First-principles data

- Ba2LuBiAu2Te6 [C2/m]: r²SCAN directionally averaged hole effective mass (harmonic mean) 0.412 m0
- Sc2Si4O11 [P-1], uniaxial strain ε = -0.8% along [100]: r2SCAN+D3(BJ) (remark: doubtful) directionally averaged hole effective mass (harmonic mean) 5.594 m0
- SbSe2 [C2/m], (001)-plane biaxial strain: +2%: rVV10 directionally averaged hole effective mass (harmonic mean) 0.189 m0, E_strained − E_unstrained 5.755 meV/atom, mean in-plane stress σ_∥ (positive = tensile) 1.619 GPa
- Cs2YScO4 [P-3m1]: GGA-PBEsol directionally averaged hole effective mass (harmonic mean) 1.119 m0, isotropic shear modulus μ (Hill approximation) 47.63 GPa, aggregate Young's modulus Y (VRH) 122.2 GPa, elastic constant C11 197.1 GPa, elastic constant C12 66.60 GPa
- O1-NiO2 [P-3m1], +1.6% uniaxial strain along [1-100], other dimensions held: DFT-LDA (remark: doubtful: it relaxed to a cell whose proportions differ from the given one's by over 8%) directionally averaged hole effective mass (harmonic mean) 3.224 m0, E_strained − E_unstrained 2.642 meV/atom, applied uniaxial stress (σ > 0 for tension) 6.038 GPa
- hexagonal delafossite ScCuO2, uniaxial strain ε = -0.75% along [0001]: r²SCAN (remark: doubtful) directionally averaged hole effective mass (harmonic mean) 5.277 m0
- RbBrCl2 [R-3m], (0001)-plane biaxial strain: -1%: rSCAN directionally averaged hole effective mass (harmonic mean) 2.197 m0
- C6H6BFO2 [P21/c]: r²SCAN directionally averaged hole effective mass (harmonic mean) 3.806 m0